Calculated properties

DFT (r2SCAN) predicts that the cesium ruthenium oxide CsRuO3 (Pmmn) has an E<sub>form</sub> of -1.4 eV per atom.
r2SCAN+rVV10 predicts that AuScF<sub>6</sub> (#2) has a density of 4.01 g/cc and an E<sub>coh</sub> per atom of 4.33 eV per atom.
DFT (r2SCAN) gives La<sub>2</sub>MgRu<sub>3</sub> (#194) an E<sub>form</sub> of -0.1 eV per atom.
r2SCAN+rVV10 gives RbHgCl3 (C2/m) a net spin moment of 0.0 μB/atom.
RPBE against the same mixture predicts that disodium sulfite (#147) (compare: mixture) has an E<sub>RPBE</sub>(compound) − E<sub>RPBE</sub>(competing-phase mixture) of 52 meV atom⁻¹.
r2SCAN with independent particles and HSE06's gap, where absorption reaches 1 per μm predicts that lithium metaborate (#19) (gap: HSE06, wavelength: 193, thickness: 500) (remark: by direct transitions alone, 0.48 eV above the indirect gap) has a photon energy at which the absorption coefficient reaches 1 μm⁻¹ of 10.37 eV.
DFT (r2SCAN) predicts that NdPS<sub>4</sub> (#142) (remark: 4f moments left out) has a net spin moment of 0.0 μB/atom.
DFT (PBE) gives Ti<sub>2</sub>VSi (#225) an atomic volume of 15 Å^3/atom.
DFT (PBE) gives zirconium sulfocarbide MAX phase (#194) an E<sub>form</sub> of -1.4 eV per atom.
hybrid DFT (HSE06) predicts that BiAu3S3 (R3c) has a calculated bandgap energy of 1.7 eV.
r2SCAN+rVV10 gives TlReOCl<sub>5</sub> (#40) a density of 4.63 g/cc and an E<sub>coh</sub> per atom of 3.58 eV per atom.
DFT (r2SCAN) predicts that K<sub>4</sub>Cu<sub>3</sub>O<sub>4</sub> (#71) has an E<sub>form</sub> of -0.9 eV per atom.